| compound | system | functional | remark | Ta 4f7/2 core-level binding energy relative to E_F (calibrated against one experimental peak) [eV] | XPS chemical shift of Ta 4f7/2 from the substrate component [eV] |
|---|---|---|---|---|---|
| bare Ta(110) surface | surface Ta atom (bonded to H and 10 Ta; level with the adsorbate-free surface's top heavy atom; one of 2 alike) beside the adsorbed product of the step SiHMe3 → SiMe3* + H*, surface concentration Γ = 0.81 nm⁻² | PBEsol ΔSCF on r²SCAN+rVV10 geometries | its lab check passed, but had no case like this; the product may have lower forms | 21.92 | 0.35 |